Compound; Space group; System; Theory; Result; experimental value
cubic Li₂AuBr; Fm3̄m; -; DFT-PBEsol; "ρ_calc 6.464 g cm⁻³; average nearest-neighbour interatomic distance 2.895 Å; unit cell dimension a 6.685 Å; mean distance between the lithium site and the 8 closest atoms 2.895 Å"; -
hexagonal ordered Si₀.₅Ge₀.₅; P6̄m2; -; DFT (r2SCAN); "ρ_calc 3.925 g cm⁻³; average nearest-neighbour interatomic distance 2.380 Å; unit cell dimension a 3.905 Å; c 6.452 Å; minimum distance from Si to any other atom 2.365 Å"; -
orthorhombic AuCa; Cmcm; -; DFT (r2SCAN); "ρ_calc 6.995 g cm⁻³; average nearest-neighbour interatomic distance 2.884 Å; unit cell dimension a 5.630 Å; unit cell dimension b 8.103 Å; c 4.934 Å; mean distance between the calcium site and the 5 closest atoms 3.020 Å"; -
tetragonal Sr₂YAgF₈; I4/mmm; -; DFT (r2SCAN); "ρ_calc 4.769 g cm⁻³; average nearest-neighbour interatomic distance 2.351 Å; unit cell dimension a 5.729 Å; c 11.12 Å; mean distance between the yttrium site and the 8 closest atoms 2.297 Å"; -
orthorhombic BaNbB₄; Cmmm; -; DFT (r2SCAN); "ρ_calc 6.345 g cm⁻³; average nearest-neighbour interatomic distance 2.136 Å; mean separation ⟨d⟩ between barium and its 12 closest neighbors 3.114 Å"; -
tetragonal Rh₂CoAl₃; P4/mmm; -; DFT (r2SCAN); "ρ_calc 7.579 g cm⁻³; average nearest-neighbour interatomic distance 2.522 Å; unit cell dimension a 2.944 Å; c 8.738 Å; mean distance between the rhodium site and the 14 closest atoms 2.730 Å"; -
tetragonal Mg₅Zr₃; I4/mmm; -; DFT (r2SCAN); "ρ_calc 3.704 g cm⁻³; average nearest-neighbour interatomic distance 3.080 Å; unit cell dimension a 4.348 Å; c 18.75 Å; average distance from the Zr site to the atoms in its nearest-neighbour shell 3.300 Å"; -
ZnInAlSe4; I-4; -; hybrid DFT (HSE06); "ρ_calc 4.726 g cm⁻³; average nearest-neighbour interatomic distance 2.440 Å; unit cell dimension a 5.783 Å; c 10.99 Å; mean separation ⟨d⟩ between selenium and its 3 closest neighbors 2.494 Å"; -
orthorhombic RhNiMgIn; Pmmm; -; DFT (r2SCAN); "ρ_calc 8.316 g cm⁻³; average nearest-neighbour interatomic distance 2.678 Å; mean separation ⟨d⟩ between magnesium and its 8 closest neighbors 2.698 Å; mean separation ⟨d⟩ between indium and its 8 closest neighbors 2.698 Å"; -
rhombohedral BaSrZnSi; R3m; -; DFT (r2SCAN); "ρ_calc 3.803 g cm⁻³; average nearest-neighbour interatomic distance 2.921 Å; unit cell dimension a 4.317 Å; c 25.84 Å; mean distance between the silicon site and the 3 closest atoms 2.493 Å"; -
rhombohedral Al₄BP₅; R3m; -; DFT (r2SCAN); "ρ_calc 2.409 g cm⁻³; average nearest-neighbour interatomic distance 2.250 Å; unit cell dimension a 3.752 Å; c 46.41 Å; mean distance between the aluminum site and the 4 closest atoms 2.338 Å"; -
rhombohedral Li₂CN₂; R3̄m; -; hybrid DFT (HSE06); "ρ_calc 1.685 g cm⁻³; average nearest-neighbour interatomic distance 1.540 Å; unit cell dimension a 3.527 Å; c 14.79 Å; mean distance between the lithium site and the 6 closest atoms 2.232 Å"; Li2CN2 (tetragonal, I4/mmm): density 1.51 g/cm³
triclinic Cs₂Hg₃Pb₂S₈; P1̄; -; hybrid DFT (HSE06); "ρ_calc 5.262 g cm⁻³; average nearest-neighbour interatomic distance 2.595 Å; unit cell dimension a 6.971 Å; unit cell dimension b 8.219 Å; c 9.594 Å; mean distance between the lead site and the 4 closest atoms 2.494 Å"; -
cubic W₃P; Pm3̄n; -; DFT (r2SCAN); "ρ_calc 16.50 g cm⁻³; average nearest-neighbour interatomic distance 2.519 Å; unit cell dimension a 4.894 Å; mean distance between the tungsten site and the 14 closest atoms 2.844 Å"; -
orthorhombic WPO₄; Amm2; -; DFT (r2SCAN); "ρ_calc 4.962 g cm⁻³; average nearest-neighbour interatomic distance 1.712 Å; unit cell dimension b 5.352 Å; c 5.371 Å; mean distance between the phosphorus site and the 6 closest atoms 2.777 Å"; -
trigonal HfTi₂VN₄; P3m1; -; DFT (r2SCAN); "ρ_calc 8.088 g cm⁻³; average nearest-neighbour interatomic distance 2.121 Å; unit cell dimension a 2.942 Å; c 10.44 Å; mean distance between the vanadium site and the 6 closest atoms 2.099 Å"; -
monoclinic Sr₂YScAg₂Se₆; Cm; -; DFT-PBEsol; "ρ_calc 5.671 g cm⁻³; average nearest-neighbour interatomic distance 2.739 Å; unit cell dimension a 17.70 Å; unit cell dimension b 4.023 Å; c 8.413 Å; β (conventional cell) 102.5 degrees"; -
monoclinic InPS; P2₁/m; -; DFT-PBEsol; "ρ_calc 4.930 g cm⁻³; average nearest-neighbour interatomic distance 2.505 Å; unit cell dimension a 3.916 Å; unit cell dimension b 3.662 Å; c 8.370 Å; β (conventional cell) 93.72 degrees"; -
tetragonal MnCo₅Ni₂; I4/mmm; -; DFT (r2SCAN); "ρ_calc 8.739 g cm⁻³; average nearest-neighbour interatomic distance 2.497 Å; unit cell dimension a 4.994 Å; c 7.118 Å; mean distance between the nickel site and the 12 closest atoms 2.503 Å"; -
tetragonal Ba₄CaSc₃Sb₄; I4̄2m; -; DFT-PBEsol; "ρ_calc 5.149 g cm⁻³; average nearest-neighbour interatomic distance 3.163 Å; unit cell dimension a 6.640 Å; c 17.72 Å; mean separation ⟨d⟩ between calcium and its 8 closest neighbors 3.208 Å; mean separation ⟨d⟩ between scandium and its 8 closest neighbors 3.166 Å"; -
orthorhombic Ga₃AlP₂Sb₂; Cmm2; -; DFT (r2SCAN); "ρ_calc 4.604 g cm⁻³; average nearest-neighbour interatomic distance 2.467 Å; unit cell dimension a 8.192 Å; unit cell dimension b 8.193 Å; c 5.821 Å; mean distance between the antimony site and the 4 closest atoms 2.606 Å"; -
tetragonal BeGeSb₂; I4̄2d; -; DFT (r2SCAN); "ρ_calc 5.300 g cm⁻³; average nearest-neighbour interatomic distance 2.502 Å; unit cell dimension a 5.875 Å; c 11.80 Å; mean distance between the antimony site and the 4 closest atoms 2.552 Å"; -
cubic Pb₂AlNbO₆; Fm3̄m; -; hybrid DFT (HSE06); "ρ_calc 8.725 g cm⁻³; average nearest-neighbour interatomic distance 2.104 Å; unit cell dimension a 7.829 Å; mean distance between the lead site and the 12 closest atoms 2.768 Å"; -
rhombohedral CaLa₂ZrO₆; R3; -; DFT-PBEsol; "ρ_calc 5.696 g cm⁻³; average nearest-neighbour interatomic distance 2.172 Å; unit cell dimension a 5.893 Å; c 14.69 Å; mean distance between the calcium site and the 6 closest atoms 2.321 Å"; -
WCo2Ni; P4/mmm; -; DFT (r2SCAN); "ρ_calc 13.15 g cm⁻³; average nearest-neighbour interatomic distance 2.507 Å; unit cell dimension a 3.622 Å; c 3.469 Å; mean distance between the tungsten site and the 12 closest atoms 2.525 Å"; -
monoclinic In₂B₂AsP₃; Pm; -; DFT (r2SCAN); "ρ_calc 4.730 g cm⁻³; average nearest-neighbour interatomic distance 2.130 Å; unit cell dimension a 6.015 Å; unit cell dimension b 3.641 Å; c 6.718 Å; β (conventional cell) 90.29 degrees"; -
orthorhombic Nb₃V₂Cr; Cmmm; -; DFT (r2SCAN); "ρ_calc 7.790 g cm⁻³; average nearest-neighbour interatomic distance 2.659 Å; unit cell dimension a 4.288 Å; unit cell dimension b 13.69 Å; c 3.141 Å; mean separation ⟨d⟩ between vanadium and its 8 closest neighbors 2.727 Å"; -
tetragonal ScIrSi₃; I4mm; -; DFT-PBEsol; "ρ_calc 6.656 g cm⁻³; average nearest-neighbour interatomic distance 2.434 Å; unit cell dimension a 4.053 Å; c 9.761 Å; mean distance between the scandium site and the 17 closest atoms 3.153 Å"; -
cubic TaPtAl; F4̄3m; -; DFT (r2SCAN); "ρ_calc 12.18 g cm⁻³; average nearest-neighbour interatomic distance 2.613 Å; unit cell dimension a 6.035 Å; mean distance between the aluminum site and the 4 closest atoms 2.613 Å"; -
monoclinic Hf₃Te₂SH₃Br₃; Cm; -; r2SCAN+D3(BJ); "ρ_calc 7.343 g cm⁻³; average nearest-neighbour interatomic distance 2.412 Å; unit cell dimension a 6.238 Å; unit cell dimension b 10.80 Å; c 7.434 Å; β (conventional cell) 105.8 degrees"; -
rock-salt NaBr; -; -2% uniaxial strain parallel to [110]; DFT (r2SCAN); "ρ_calc 3.310 g cm⁻³; average nearest-neighbour interatomic distance 2.947 Å; shortest Na nearest-neighbour distance 2.947 Å; maximum first-shell bond length around sodium 2.973 Å; avg. transverse strain εT 0.472 %"; unstrained NaBr (rock salt, Fm-3m): density 3.203 g/cm³ (298 K, X-ray density)
monoclinic SrNbF₇; P2₁/m; -; DFT (r2SCAN); "ρ_calc 4.423 g cm⁻³; average nearest-neighbour interatomic distance 2.013 Å; unit cell dimension a 4.872 Å; unit cell dimension b 7.215 Å; c 6.716 Å; β (conventional cell) 94.33 degrees"; -